First-principles data

Task: estimate the PET-OMat-S (machine-learned potential) result for AuBiS in P1.
Answer: mean atomic volume 28.5 Å3/atom